Simulation summary

- amorphous InGaZnO4 generated with a cooling rate of 3 K/ps, O atom (bonded to 1 In, 1 Ga and 1 Zn at 1.83 to 2.21 Å), no defects, quench #7: r2SCAN with semicore states (remark: such values missed their lab check; a learned potential made the glass) quadrupole coupling C_Q of ¹⁷O 3.32 MHz